Computed values

formula & case & theory & remark & log10 of the defect's own diffusion coefficient in cm²/s at 300 °C (along [010]) \\
\hline
Si-site vacancy at the Si/W-terminated (103) facet of WSi$_2$ (C11b) & ideal cut & RPBE + transition-state theory with r²SCAN vibrations & the same calculation in r2SCAN missed its lab check on pure metals' adatoms; this ideal face wouldn't be stable in equilibrium & -8.8 \\